- Rb2S3 (Cmc2_1): PBEsol, for one domain at 0 K absolute value of the piezoelectric charge constant d33 along the c axis 3.4 pC/N
- BeTe (F-43m): r2SCAN+rVV10, for one domain at 0 K absolute value of the piezoelectric charge constant d33 along the c axis 0.0 pC/N
- rhombohedral BiFeO3 (R3c): r2SCAN+U, for one domain at 0 K absolute value of the piezoelectric charge constant d33 along the c axis 17.1 pC/N
- Mg3Ge9B36C (R3m): r2SCAN, for one domain at 0 K absolute value of the piezoelectric charge constant d33 along the c axis 6.4 pC/N